Simulation summary

InGaAl₂Se₆ [R3]
functional: WC
remark: doubtful: the gap is so narrow that the bands may be crossed or inverted
theoretical minimum direct energy gap: 0.214 eV

MgLiBi [F4̄3m]
functional: PBEsol
near-Fermi-level density of states (DOS, window half-width ≈ 0.2 eV): 0.247 states/eV per atom
Voigt–Reuss–Hill shear modulus: 16.75 GPa
E_Hill: 43.60 GPa
elastic stiffness c11: 49.51 GPa
elastic stiffness c12: 30.29 GPa
elastic stiffness c44: 24.28 GPa

MgAg₂La [Fm3̄m]
functional: vdW-DF-C09
near-Fermi-level density of states (DOS, window half-width ≈ 0.2 eV): 0.874 states/eV per atom
average Fermi velocity: 4.162 10⁵ m/s

ordered Ge₀.₅Si₀.₅O₂ [I4̄], (001)-plane biaxial strain: +1.5%
functional: rigid-ion Morse (force field)
remark: doubtful
total energy per atom referenced to zero strain: 2.779 meV/atom
half-trace of the in-plane stress tensor (compression negative): 1.552 GPa

ZrAgZnC₂ [I4̄m2], (001)-plane biaxial strain: -0.8%
functional: PET-OMAD-S (machine-learned potential)
lowest ω_opt(Γ) (< 0 if imaginary): 68.91 1/cm

CSi₅ [P3m1]
functional: PBEsol
near-Fermi-level density of states (DOS, window half-width ≈ 0.2 eV): 0.131 states/eV per atom

TiSiO₄ [Pmma], (001)-plane biaxial strain: +2.25%
functional: PBE
remark: doubtful
average electron effective mass: 1.38 m0

MnFe₄Pt₅ [P2/m]
functional: r2SCAN+rVV10
remark: not the ground state; doubtful: it includes the strain energy of another functional's geometry
formation energy: -0.38 eV atom⁻¹

HgZnS2 [P3m1]
functional: HSE06
theoretical minimum direct energy gap: 0.912 eV

ScAsSe₂Te, two-dimensional (2D) nanosheet, same cell size and shape as ScSbSe₂Te
functional: PBEsol
mean NN distance: 2.745 Å
thickness between the outermost atoms: 6.296 Å
average distance from the As site to its 6 nearest neighbors: 2.767 Å

TaMo₂CN₂ [P6̄m2]
functional: PET-OMAD-S (machine-learned potential)
formation energy: -0.74 eV atom⁻¹

K2ClBr [P4/mmm], at 1.5 GPa
functional: PBE
cell length a: 4.505 Å
cell length c: 6.371 Å
theoretical density: 2.486 g/cm³
mean NN distance: 3.185 Å
minimum first-shell distance around Br: 3.185 Å
largest Br–ligand distance in the first coordination shell: 3.186 Å